Within r2SCAN, the F_O–Ga_Hf center in monoclinic HZO (HfZrO₄) [No. 7] (polar orthorhombic phase, Hf and Zr in alternate (001) planes, charge 0, on the O site with 2 Hf at 2.04 to 2.13 Å and 1 Zr at 2.17 Å, atom: Hf with 1 F at 2.07 Å and 6 O at 2.09 to 2.23 Å, 2.1 Å from the defect) is found to have a ground-state Bader charge of Hf of 2.68 e and a defect-induced change in the Bader charge on hafnium of 0.01 e.
Within PBEsol ΔSCF on r²SCAN+rVV10 geometries, an F atom (bonded to Ru of the surface; one of 2 alike) of reacted F2 (split into 2 × F (on Ru)) on Ru(0001)-(2×2) with 0.25 ML of O in hcp sites (adsorbed at an areal density of 0.99/nm²) (remark: its lab check passed, but had no case like this; other products may be lower) is found to have a BE(F 1s) relative to the Fermi edge with single-line experimental calibration of 682.15 eV.
Mo–O bond cleavage in MoO₂(OH)-OMoO₂OH (a cluster model of MoO₃) by HF₂⁻ in aqueous solution (3 extra explicit H2O, [etchant] = 1 M, incoming ligand coordinates to the metal first) was studied in B3LYP-D4/C-PCM (remark: this method missed its lab check; rough, as its top isn't a saddle; the metal has fewer neighbors than in many solids, so may react far more easily than its film; the metal may hold too few waters; ωB97M-V's barriers on metals are below measured ones; forms with a further bridge, which can be much lower, were left out), where its ΔG(lower → upper point) at T = 25 °C using the barrier-determining pair from ωB97M-V equals 25.7 kJ mol⁻¹.
Se on Si's site next to interstitial H in diamond cubic Si [Fd-3m] (charge 0, C3v symmetry, local vibrational mode: the highest of 2, mainly a stretch of Si-H) was studied in HSE06 at r²SCAN's lattice, where its harmonic wavenumber for a supercell of 64 lattice sites with single-k-point sampling equals 1928 cm⁻¹.
Within harmonic transition-state theory on RPBE//rev-vdW-DF2, the reaction Al(CH3CH(CH2)CH3)(iPr-amd)* → Al(iPr-amd)* + CH3CH(CH2)CH3* on Al/Ni-terminated NiAl(110) (iPr-amd: N,N'-diisopropylacetamidinate) is found to have a log10 k_fwd (s⁻¹) at 200 °C of 8.6, a log10 k_fwd (s⁻¹) at 300 °C of 9.5, a log10 k_fwd (s⁻¹) at 400 °C of 10.2 and a log10 of the site-normalized backward rate constant in s⁻¹ at unit coverages, 300 °C of 6.6.
monolayer InSe on a polar monolayer of α-In2Se3-type Ga2Te3 (1×1 on 1×1 cells, the polar layer strained to fit, as the polar layer's dipole switches from away from InSe to toward it) was studied in HSE06 on r²SCAN+rVV10 geometries (remark: not checked against measurements), where its change in the mean on-site electrostatic potential of InSe referenced to that of the polar layer equals 0.908 V.
Within r2SCAN, aluminum grain-boundary diffusion along the CSL Σ5 (310)[001] symmetric tilt boundary in face-centred cubic copper (remark: this method missed its lab check; may depend on the cell's width) is found to have an E_a along [13̄0], with any defect formation energy included of 1.17 eV, a change in diffusion activation energy from bulk to boundary (direction of lowest activation energy) of -0.97 eV and a difference between grain-boundary and bulk activation energies plus segregation energy (lowest-barrier direction) of -1.16 eV.
The reaction F* + RuO4 → RuO4F* (bound by one of its O in the place of that F) on fluorine-functionalized amorphous Al₂O₃ at a coverage of 7.2 F/nm² (lateral cell area: 1.11 nm²) was studied in rev-vdW-DF2//r²SCAN+rVV10 (remark: r2SCAN+rVV10 missed its lab check on barriers; one patch of a glass that a learned potential made; the slab has a lower form), where its activation energy E_a referenced to the adsorbed state equals 1.06 eV and its E_TS − E(separated reactants) equals 0.30 eV.
Within BEEF-vdW on rescaled rev-vdW-DF2 geometries, Ga-substituted RuAl(100) (Al-terminated, one Al → Ga, site depth 2.8 Å) (remark: the same calculation in rev-vdW-DF2 missed its lab check on pure metals) is found to have an energy change on replacing one aluminum atom with gallium drawn from gaseous GaH₃ less 3/2 H₂, the removed atom going to solid aluminum of -0.59 eV and a solute segregation energy (zero at the corresponding site 5.8 Å deep, negative where this site is more stable) of 0.00 eV.
An O atom (neighbours Ga at 1.85 Å (which has 4 O), Zn at 1.92 Å (4 O), Zn at 2.15 Å (4 O), Zn at 2.19 Å (4 O); 3.6 Å from the defect) at an O vacancy holding one H (charge -1; as H on metal; the missing O was bonded to 1 In, 1 Ga and 1 Zn; nearest metals Ga at 1.8 Å, Zn at 2.0 Å, In at 2.5 Å, Zn at 3.0 Å and Zn at 3.3 Å) in a-InGaZnO (In:Ga:Zn = 2:1:2) was studied in HSE06 ΔSCF on r²SCAN geometries (remark: not checked against measurements; a learned potential made the glass; it may ionize in a larger cell; metals trap two of the electrons, and in HSE06 such forms are almost never as stable as charge +1; includes a lasting rearrangement of the glass; without the cell's charged background, about 0.2 eV higher per unit of positive charge), where its O 1s BE shift vs. mean O BE of the defect-free film equals 0.64 eV.
Within rev-vdW-DF2, the band of the symmetric Ge-H stretch of GeH3 bonded to Ge (one mode per cell) at the reacting site after the step GeH4(g) → GeH3* + H* (at two bonded surface atoms (bare Ge and bare Ge)) on otherwise H-covered Ge(110) (1.4 nm² cell) (remark: the product may have lower forms) is found to have a mean length of the bonds involved in the stretch of 1.544 Å.
Within B3LYP-D4/C-PCM, the aqueous cleavage of the Si-O bond of Si(OCH3)2(CH2OC(O)(C(CH3)(=CH2)))-OCH3 by acid hydrolysis with H3O⁺ (3 additional explicit water molecules, 1 M etchant, associative mechanism) (remark: this method missed its lab check; probably too high, as the hydronium must stay beside the bond) is found to have a ΔG(lower → upper point) at T = 25 °C using the barrier-determining pair from ωB97M-V of 70.9 kJ mol⁻¹.
a pair of neutral Li and Pt atoms in vacuum (lowest electronic state found, relative to the separated-atom limit) was studied in scalar-relativistic ωB97M-V (remark: not checked against measurements; lacks spin-orbit coupling, which matters here), where its two-body interaction energy at 1.3 Å separation equals 5.639 eV, its two-body interaction energy at 1.4 Å separation equals 3.032 eV, its two-body interaction energy at 1.5 Å separation equals 1.307 eV, its two-body interaction energy at 1.6 Å separation equals 0.111 eV and its two-body interaction energy at 1.8 Å separation equals -1.608 eV.
dicobalt hexacarbonyl tert-butylacetylene adsorbed on fluorinated β-Ga2O3(010), with 2.9 terminal F and 8.7 bridging F per nm² (coverage 0.73 per nm², intact) was studied in r²SCAN+rVV10 (remark: the surface is metastable, as it has a lower form), where its shortest bond from adsorbate O to surface Ga equals 2.17 Å, its largest change in cobalt-carbon bond length on adsorption equals -0.032 Å and its largest change in carbon-oxygen bond length on adsorption equals 0.019 Å.
the gas-phase reaction GaMe2(NEtMe) → GaMe2(NHMe) + C2H4 was studied in transition-state theory on CCSD(T)//PBE0-D3(BJ) (remark: not checked against measurements), where its base-10 logarithm of the high-pressure limiting rate constant (in s⁻¹) at 200 °C equals -18.4, its base-10 logarithm of the high-pressure limiting rate constant (in s⁻¹) at 300 °C equals -12.8 and its base-10 logarithm of the high-pressure limiting rate constant (in s⁻¹) at 400 °C equals -8.9.
vacant O site near the boundary between non-crystalline Al₂O₃ and non-crystalline InGaZn₄O₇ (5.0 Å from interface 1 in a-InGaZn₄O₇, coordinated by 1 Ga and 3 Zn) was studied in r2SCAN (remark: one site in one model; the glass itself may hold the carrier; includes a wider rearrangement of the stack; a lower structure may be missing; the same calculation in HSE06 missed its lab check), where its thermodynamic charge-state transition energy (+2/0) measured from the valence band top of amorphous InGaZn₄O₇ equals 0.89 eV.
The reaction MoCl5 → MoCl4* + Cl* at a full inhibitor layer of pentanenitrile (bound by BuCN → C5H8N* + ½ H2; 2.7 per nm²) on bare W(110) (1.48 nm² cell, gas at 10 Pa) was studied in transition-state theory on rev-vdW-DF2//r²SCAN+rVV10 (remark: not checked against measurements; an unconfirmed saddle; the inhibitors move aside, over an unknown barrier; with estimated vibrations), where its log10[k(400 °C)/s⁻¹] for the adsorbed precursor state reacting equals 11.7.
Within HSE06, interstitial Fe in BN [F-43m] (remark: a lower state may be missing; this method missed its lab check) is found to have a max. stable charge state q of 2 e and a lowest stable charge state q of -1 e.
The band of the bend of OH bonded to Hf and Si (the lower in wavenumber of 2 such; one mode per cell) at the reacting site before the step Hf-O-H* + ZrCl4 → Hf-O-ZrCl3* + HCl (earlier: HfCl4 binds at O-H and loses Cl as HCl, then H2O replaces the grafted group's Cl with OH, releasing HCl (three times)) on SiO₂(101) (α-cristobalite, 4.9 single silanols/nm²) (lateral cell size 1.6 nm²) was studied in PBEsol (remark: not checked against measurements; less sure, as it couples to atoms that were held), where its integrated IR absorption intensity per cell, polarised along the surface normal equals 21 km/mol.
Within scalar-relativistic PBE0, a pair of neutral B and Re atoms in vacuum (lowest electronic state found, relative to the separated-atom limit) (remark: not checked against measurements; lacks spin-orbit coupling, which matters here) is found to have a two-body interaction energy at 0.7 Å separation of 189.0 eV, a two-body interaction energy at 0.8 Å separation of 111.1 eV, a two-body interaction energy at 0.9 Å separation of 66.19 eV, a two-body interaction energy at 1 Å separation of 39.32 eV, a two-body interaction energy at 1.1 Å separation of 22.43 eV and a two-body interaction energy at 1.2 Å separation of 11.83 eV.
oxygen vacancy in amorphous In–Ga–Zn–O (In:Ga:Zn = 1:1:4) (averaged over samples, E_F at the CBM, relative to ½O₂) was studied in HISS (remark: a learned potential made the glass; not checked against measurements), where its sum of the lowest formation energy and the long-range migration barrier, charge +2 equals 4.83 eV.
the breaking of the Si-O bond in a cluster model of SiO₂, Si(OH)₂F-OSi(OH)₃, on reaction with F⁻ in the aqueous phase (3 additional explicit water molecules, 1 M etchant, associative mechanism) was studied in r²SCAN-D4/SMD//B3LYP-D4 (remark: this method missed its lab check), where its ΔG‡ at 25 °C (maximum rise in G from the reactants or any prior minimum) equals 61.0 kJ mol⁻¹ and its log₁₀(k_TST/s⁻¹) per bond (25 °C, [etchant] = 1 M) equals 2.1.
the intermediate state in Ge-Si bond cleavage by HCl(aq) in SiGe modeled as the cluster Ge(SiH₃)(OH)₂-SiH₃ (3 further explicit waters, etchant at 1 mol/L, its parts already together, direct path with no adduct; at this point: with the bond broken and a new group on the center) was studied in B3LYP-D4/C-PCM, where its d(Ge–Si) for the bond to the leaving group equals 4.155 Å, its interatomic distance between Ge and Cl in the new bond equals 2.205 Å and its ∠(new ligand–central atom–leaving group) equals 128 °.
A Se_C center in 3C-silicon carbide (defects of charge +2 at 1 × 10²⁰ cm⁻³, no scattering by free electrons or holes) was studied in HSE06 (partly with r²SCAN force constants) + T-matrix and Boltzmann transport (remark: the same calculation in r2SCAN missed its lab check on dopants that give free carriers; the defect's scattering is probably a little low; may not be converged in the phonon mesh), where its lattice thermal conductivity at 300 K with defect scattering from force-constant changes only equals 363 W/mK.
Within ωB97M-V//ωB97X-D3(BJ), gaseous MoO(OH)⁺ (cation of: hydroxooxomolybdenum) is found to have a 2S+1 (ground state) of 3.
Within a collision-limit estimate on r²SCAN-D4//PBE0-D3(BJ), the gas-phase reaction Li(mmp) → Li + mmp (mmp: 1-methoxy-2-methyl-2-propoxo) (remark: not checked against measurements) is found to have a maximum possible log10 k∞ at 200 °C, k∞ in s⁻¹ of -25.5, a maximum possible log10 k∞ at 300 °C, k∞ in s⁻¹ of -18.1 and a maximum possible log10 k∞ at 400 °C, k∞ in s⁻¹ of -12.9.
The initial uptake of RuO4 after the inhibitor 3-hexyne (100 Pa; a full layer wherever it stays) on bare Ru(0001) versus methylated amorphous SiO2 (a model of SiOCH), with 2.8 Si-CH3 and 1.4 OH per nm² (precursor at 10 Pa) was studied in transition-state theory on optB88-vdW//r²SCAN+rVV10 (no better than guessing on published processes) (remark: r2SCAN+rVV10 missed its lab check on sticking probabilities; first steps on ideal surfaces, not a film's selectivity; one patch of a glass that a learned potential made; the slab may have a lower form; this approach missed its lab check on selectivity; uptake on Ru(0001) is rough; uptake on SiOCH may be too low), where its log10 of the uptake rate ratio of Ru(0001) to SiOCH at 150 °C equals 12.0, its log10 of the uptake rate ratio of Ru(0001) to SiOCH at 250 °C equals 10.5 and its log10 of the uptake rate ratio of Ru(0001) to SiOCH at 350 °C equals 9.5.
Within PBE0-D3(BJ)//ωB97X-D3(BJ), the gas-phase dissociative ionization e⁻ + Hdmae → (CH3)2NCH2CH2⁺ (rearranged) + OH + 2 e⁻ (parent molecule: 2-dimethylaminoethanol) is found to have an E_th (thermochemical, 0 K) of 8.67 eV.
Within r²SCAN ΔSCF, an O atom (of a hydroxyl; neighbours In at 2.08 Å (which has 4 O), In at 2.15 Å (5 O); H at 0.981 Å; 0.98 Å from the defect) at an O vacancy holding two H (charge +2; as one H on metal and a hydroxyl; the missing O was bonded to 4 In; nearest metals In at 2.3 Å, In at 2.3 Å, In at 2.3 Å, In at 2.6 Å and Ga at 3.6 Å) in reduced-density amorphous InGaZnO₄ (ρ = 5.53 g cm⁻³) (remark: a learned potential made the glass; without the cell's charged background, about 0.2 eV higher per unit of positive charge) is found to have an O 1s BE shift vs. mean O BE of the defect-free film of 1.07 eV.
The reaction AsH3(g) → AsH2* + H* (dissociative adsorption) at neighbouring atoms of two dimers in one row (bare Ge and bare Ge) on clean (001) surface of silicon with 2×1 periodicity (2.36 nm² slab cell) was studied in HSE06-D3(BJ)//r²SCAN+rVV10 (remark: r2SCAN+rVV10 missed its lab check on barriers; a state with two lone dangling bonds may have a lower, spin-polarized form), where its E_a (relative to the adsorbed state) equals 0.53 eV, its saddle-point energy relative to the separated reactants equals -0.52 eV and its reverse barrier equals 1.26 eV.
polar orthorhombic (Pca21) HfO₂ with Mg on 3.12% of the cation sites and compensating vacancies on 1.56% of the O sites (biaxially strained (+3%) (111) film, one Hf₃₁MgO₆₃ special quasi-random supercell, monodomain state, direction 1 the long axis and direction 3 the polar axis, with P measured from fluorite) was studied in r2SCAN (remark: not checked against measurements), where its stiffness coefficient C11 equals 121 GPa, its stiffness coefficient C22 equals 347 GPa, its stiffness coefficient C33 equals 347 GPa, its stiffness coefficient C23 equals 85 GPa, its stiffness coefficient C13 equals -3 GPa and its stiffness coefficient C12 equals 29 GPa.
Within r2SCAN, an ordered alloy formed by replacing 1 out of every 4 As atoms with Sb in gallium arsenide (GaAs) [No. 216] (electrically neutral P4̄3m cell of Ga₄As₃Sb, shear loading along [112̄] on (111), fully relaxed apart from the imposed shear) is found to have an elastic strain energy per atom at a shear strain of 1.4% of 0.6 meV/atom, an elastic strain energy per atom at a shear strain of 3.5% of 3.2 meV/atom, an elastic strain energy per atom at a shear strain of 7% of 12.4 meV/atom, an elastic strain energy per atom at a shear strain of 10.5% of 27.0 meV/atom, an elastic strain energy per atom at a shear strain of 14% of 46.0 meV/atom and an elastic strain energy per atom at a shear strain of 17.5% of 68.7 meV/atom.